Ag₃Br₂I (space group P-6m2); SevenNet-0 (machine-learned potential); heat of formation: -0.35 eV atom⁻¹
BiAlO₃ (space group I4/mcm); SCAN; heat of formation: -2.27 eV atom⁻¹
ZrNb₃Si₄ (space group Pm); PBE (remark: doubtful: it includes the strain energy of another functional's geometry); heat of formation: -0.64 eV atom⁻¹
ordered CdS₀.₅Se₀.₅ (space group I2₁2₁2₁); PBEsol; heat of formation: -0.59 eV atom⁻¹